With r2SCAN+rVV10, we obtain for the reaction Sn-O + CH3OH → Sn-OCH3 + H-O of one molecule with one Sn-O bond in SnO2 (amorphous) (attack on the Sn of one SnO6 unit, at a 2.09 Å bond selected for a low-lying product, leaving O shared by 3 Sn at 106° and 124° to that bond) (remark: a learned potential made the glass; other bonds change too) a zero-point energy correction to the pre-reaction complex energy (relative to the free gas and the empty glass) of 0.10 eV and a ZPVE contribution to the reaction energy ΔE_r (w.r.t. the gas-phase reactant and guest-free glass) of 0.09 eV.

With hybrid DFT (HSE06), we obtain for a substitutional silicon impurity at the aluminum site in theta-aluminum(III) oxide (Al sublattice position coordinated by 4 O atoms, mean separation 1.77 Å, total spin magnetization 1 μB (charge state 0), 0 μB (charge state -1)) (remark: one charge is never the lowest (negative U); from an extrapolated curve; such values missed their lab check) a lattice relaxation energy in charge state -1, starting from the relaxed structure of charge state 0 of 1.60 eV and a S (q = -1, from the q = 0 geometry) of 21.

Calculations on the reaction SiCl4* → SiCl3* + Cl* on Ni/Si-terminated NiSi(111) precovered with 6.9 Cl per nm² (A = 1.16 nm²) with rev-vdW-DF2 (remark: the saddle has no imaginary mode on a rigid slab; the saddle is mainly another motion than the bond's breaking) yield a breaking Si-Cl bond distance at the TS of 3.25 angstrom, a net adsorbate charge at the transition state from Bader analysis of -0.72 e and a ZPVE correction to the forward barrier height of -0.03 eV.

Calculations on substitutional H on the N site at a pure-screw threading dislocation (b = c) in hexagonal AlN (aluminium nitride) [P63mc, No. 186] ([0001] Burgers vector, [0001] line, energetically preferred core among those found, defect–defect distance along the line 10.0 Å) with HSE06 on r2SCAN geometries (remark: the same calculation in r2SCAN missed its lab check in Si) yield a defect–dislocation interaction energy, attraction counted as positive, Fermi energy 1.8 eV above the valence band edge of 3.60 eV and a defect–dislocation interaction energy, attraction counted as positive, Fermi energy 3.94 eV above the valence band edge of 5.24 eV.